Calculated properties

bare a-InGaZnO$_4$, Si atom (bonded to 2 H and N, and to O of the surface) of intact adsorbed SiH3(NiPr2), coverage 0.86 per nm² | HSE06 ΔSCF on r2SCAN+rVV10 geometries (remark: not checked against measurements; one small patch, and a learned potential made the glass; partly dissociated, with a bond stretched by over 18%; at best metastable, as a reacted form is lower; a bond of the surface opens) | Si 2p3/2 core-level shift with respect to gaseous SiH$_3$(NiPr$_2$) (its Si bound to 3 H and N): 0.94 eV
gas-phase dissociation Ge(CH2tBu)Cl3⁻ → Ge(CH2tBu)Cl2 + Cl⁻ | ωB97M-V//ωB97X-D3(BJ) (remark: not checked against measurements) | 0 K dissociation energy: 1.64 eV
α-quartz SiO$_2$(0001) surface with 9.7 F atoms/nm², etch step (*O)SiF3 + HF(g) + H2O(g) → *OH + H2O(g) + SiF4(g) (HF breaking the last Si-O back bond, with H2O as the proton's relay; once the site has reacted with 1 HF), 1.44 nm² cell | HSE06-D3(BJ)//r2SCAN+rVV10 with a CCSD(T) cluster correction (remark: r2SCAN+rVV10 missed its lab check on barriers; a higher saddle may lie on the way; the saddle covers only a later part of the step; the saddle covers only part of the step) | ΔE‡_rev (adsorbed products → TS): 1.56 eV
cleavage of the Si–C bond in Si(OH)$_2$F-CH$_3$, a molecular model of low-k organosilicate glass, by aqueous HF, 3 further explicit waters, etchant at 1 mol/L, associative path | ωB97M-V/C-PCM//B3LYP-D4 (remark: this method missed its lab check) | Gibbs free energy barrier at 25 °C (largest rise from the reactants or any preceding minimum): 158.7 kJ mol⁻¹ | log10(k$_{Eyring}$/s⁻¹) per bond at 25 °C with 1 mol/L etchant: -15.0
the reaction Hf(NH)Cl3* → HfCl3* + NH* on Hf/N-terminated HfN(100) | optB88-vdW//rev-vdW-DF2 (remark: the same calculation in rev-vdW-DF2 missed its lab check; only an estimate, as no saddle converged) | E$_{TS}$ − E$_{IS}$, with the adsorbed reactant as initial state: 2.43 eV
slab of GaP(001)-2×2 with an adlayer of H atoms, reaction P2(g) → P2* (adsorption of a growth species), one H on each dimer, 1.18 nm² cell | HSE06-D3(BJ)//r2SCAN+rVV10 (remark: its k-points omit Γ, so the gap may be too wide) | calculated gap of the thin slab with its surface states (before adsorption): 2.46 eV | highest occupied level of the slab (before adsorption, relative to vacuum): -5.35 eV | lowest unoccupied level of the slab (before adsorption, relative to vacuum): -2.90 eV | calculated gap of the thin slab with its surface states (with the molecule adsorbed): 1.77 eV | highest occupied level of the slab (with the molecule adsorbed, relative to vacuum): -5.39 eV | lowest unoccupied level of the slab (with the molecule adsorbed, relative to vacuum): -3.63 eV
a-Si$_3$N$_4$ with an areal density of 4.3 per nm² for NH$_2$ and 4.3 per nm² for NH, reaction Ru(dmbd)(CO)3 → RuC9H10O3(NH2)* (in which the surface's Si-N bond parts, with what it took from the surface in brackets; Ru(dmbd)(CO)3 = tricarbonyl(2,3-dimethylbutadiene)ruthenium), 1.16 nm² cell | r2SCAN+rVV10 (remark: one patch of a glass that a learned potential made; the slab has a lower form) | transition-state Bader charge of the reacting Si atom: 3.18 e | transition-state Bader charge of the reacting N atom: -1.26 e | transition-state Bader charge of the reacting C atom: 0.99 e | transition-state Bader charge of the reacting O atom: -1.27 e
surface decomposition of SiBrI* to SiBr* + I* on the Si termination of tetragonal-phase MoSi$_2$(112) | harmonic transition-state theory on rev-vdW-DF2 (remark: this method missed its lab check on barriers; the surface itself rearranges) | base-10 logarithm of the per-site reverse rate constant in s⁻¹ at 300 °C and unit coverages: 9.0